Mo2RuCu (space group P4mm, No. 99) / PET-OMAD-S (machine-learned potential) / formation energy per atom 0.22 eV atom⁻¹
IrCu5 (space group R32, No. 155) / PET-OMAD-S (machine-learned potential) / formation energy per atom 0.07 eV atom⁻¹
Ca2GeSiN4 (space group I-4, No. 82) / RPA@r2SCAN / formation energy per atom -1.03 eV atom⁻¹
TaRu3Al2 (space group P4/mmm, No. 123) / r2SCAN / formation energy per atom -0.75 eV atom⁻¹